{"compound": "indium vanadium fluoride (InVF6)", "space_group": "P-31c, #163", "method": "r²SCAN+U", "elastic tensor component C11 [GPa]": 58.2, "elastic tensor component C12 [GPa]": 17.1, "elastic tensor component C13 [GPa]": 33.5, "elastic tensor component C33 [GPa]": 101, "elastic tensor component C44 [GPa]": 52.3, "elastic tensor component C15 [GPa]": -6.2}
{"compound": "Sr3LaAl3TaO12", "space_group": "Amm2", "method": "r2SCAN", "shortest Al–O bond length [angstrom]": 1.89, "shortest Ta–O bond length [angstrom]": 1.94, "shortest La–O bond length [angstrom]": 2.53, "shortest Sr–O bond length [angstrom]": 2.60}
{"compound": "intermetallic YZr2Zn", "space_group": "P4mm, #99", "method": "r2SCAN", "width of the energy range where the principal components of Re ε differ in sign [eV]": 0.00, "average interband contribution to Im(ε) in the 800–2500 nm range": 42}
{"compound": "intermetallic CaGa3Al", "space_group": "I4mm, #107", "method": "r2SCAN", "formation energy per atom [eV/atom]": -0.37}
{"compound": "scandium vanadium germanide (Sc2V3Ge4)", "space_group": "Pnma, #62", "method": "r2SCAN", "shortest V–Ge bond length [angstrom]": 2.50, "shortest Ge–Ge distance [angstrom]": 2.55, "shortest Sc–Ge bond length [angstrom]": 2.69}
{"compound": "Nb2(PO4)3", "space_group": "C2/c, #15", "method": "r2SCAN", "interband imaginary permittivity ε″ at 0.5 eV": 8.2, "interband imaginary permittivity ε″ at 0.75 eV": 1.8, "interband imaginary permittivity ε″ at 1 eV": 1.0, "interband imaginary permittivity ε″ at 1.25 eV": 0.04, "interband imaginary permittivity ε″ at 1.5 eV": 0.00, "interband imaginary permittivity ε″ at 2 eV": 0.00}
{"compound": "rubidium thallium calcium fluoride (RbTlCa2F6)", "space_group": "Fm-3m, #225", "method": "r2SCAN", "shortest Ca–F bond length [angstrom]": 2.22, "shortest Rb–F bond length [angstrom]": 3.14, "shortest Tl–F bond length [angstrom]": 3.14}
{"compound": "BaAgSeBr", "space_group": "R-3m, #166", "method": "r²SCAN+rVV10", "CBM effective mass [mₑ]": 0.35}
{"compound": "ZrCr2CP", "space_group": "Cmcm, #63", "method": "r2SCAN", "unscreened Drude plasma energy [eV]": 2.25, "ħω of the lowest plasmon [eV]": 20.35, "solar absorptance of an opaque sample [%]": 42, "luminous transmittance of a 10 nm thick film [%]": 23, "average interband contribution to Im(ε) in the 800–2500 nm range": 48}
{"compound": "magnesium aluminum silicide (Mg2Al3Si2)", "space_group": "C2/m, #12", "method": "r2SCAN", "worst-axis resistivity scaling figure of merit ρ0 × λ [×10⁻¹⁶ Ω m²]": 17.2}
{"compound": "intermetallic La3CuAl3", "space_group": "C2/m, #12", "method": "r2SCAN", "elastic tensor component C46 [GPa]": 0.0}
{"compound": "calcium protactinium phosphide (Ca2PaP3)", "space_group": "C2/m, #12", "method": "r²SCAN shifted to the HSE06 gap", "calculated absorption threshold measured from the band-gap energy [eV]": 0.33, "direct optical absorption onset E_onset at 10 μm⁻¹ [eV]": 1.90, "α_dir(589 nm) [per μm]": 30, "ideal solar cell efficiency for a 0.5 μm thick absorber with direct absorption only [%]": 22.3}
{"compound": "intermetallic Mg2AuIn2", "space_group": "I4/mmm, #139", "method": "r2SCAN", "average volume of magnesium atoms by Bader partitioning [Å^3]": 6.9, "average volume of gold atoms by Bader partitioning [Å^3]": 33.6, "average volume of indium atoms by Bader partitioning [Å^3]": 30.3}
{"compound": "V2RhPt5", "space_group": "Amm2", "method": "r2SCAN", "number of 3d electrons per vanadium atom in filled states": 3.7, "occupied V 3d band center relative to the Fermi level [eV]": -2.46, "number of 4d electrons per rhodium atom in filled states": 8.3, "occupied Rh 4d band center relative to the Fermi level [eV]": -2.95, "number of 5d electrons per platinum atom in filled states": 8.9, "occupied Pt 5d band center relative to the Fermi level [eV]": -4.01}
{"compound": "intermetallic YPt3Ga2", "space_group": "P63/mmc, #194", "method": "r2SCAN", "optical absorption per unit volume of a small spherical particle in water between 400 and 700 nm [μm²/μm³]": 21, "optical absorption per unit volume of a small spherical particle in water between 700 and 1350 nm [μm²/μm³]": 5.7}
{"compound": "SrCa5Sb4", "space_group": "C2/m", "method": "r²SCAN with spin–orbit coupling", "VB spin splitting [meV]": 0.00, "valence-band linear Rashba/Dresselhaus spin-splitting coefficient [eV Å]": 0.00, "spin-orbit-induced spin splitting in the conduction band [meV]": 0.00, "linear spin-splitting coefficient of the conduction band [eV Å]": 0.00}
{"compound": "intermetallic Ca2Pd7In12", "space_group": "P-6, #174", "method": "r2SCAN", "Ca-3d N(EF) per eV per Ca atom": 0.28, "Pd-4d N(EF) per eV per Pd atom": 0.17, "In-5s N(EF) per eV per In atom": 0.053, "In-5p N(EF) per eV per In atom": 0.36}
{"compound": "Hf2ON2", "space_group": "P21/c, #14", "method": "r2SCAN", "cohesive energy including spin-orbit coupling [eV/atom]": 7.26}
{"compound": "intermetallic Sc2Pd4Sn3", "space_group": "P-3m1, #164", "method": "r2SCAN", "unscreened Drude plasma energy [eV]": 3.65, "unscreened plasma energy (minimum over polarisation directions) [eV]": 3.24, "ħω of the lowest plasmon [eV]": 13.14, "−ε′/ε″ (633 nm)": 0.18, "solar absorptance of an opaque sample [%]": 42, "luminous transmittance of a 10 nm thick film [%]": 35}
{"compound": "barium americium titanium oxide (Ba2AmTiO6)", "space_group": "Fm-3m, #225", "method": "r2SCAN", "formation energy per atom [eV/atom]": -3.22}
{"compound": "WFe2Pt", "space_group": "P4/mmm", "method": "r2SCAN", "interband imaginary permittivity ε″ at 3 eV": 22, "interband imaginary permittivity ε″ at 5 eV": 8.3}
{"compound": "intermetallic Cr2NiPd9", "space_group": "P4/mmm, #123", "method": "r2SCAN", "g(EF) [per eV per atom]": 1.45}
{"compound": "intermetallic Zr4Rh3Au", "space_group": "Imm2, #44", "method": "r2SCAN", "shear modulus μ [GPa]": 35.9, "elastic modulus [GPa]": 100, "Poisson's coefficient ν": 0.39, "ρ [g/cm³]": 9.67, "bulk modulus −V(∂P/∂V) [GPa]": 153, "universal anisotropy index (5G_V/GR + KV/KR − 6)": 1.7}
{"compound": "RhIrSe6", "space_group": "P-1", "method": "r2SCAN", "N(EF) including spin-orbit coupling [per eV per atom]": 0.014}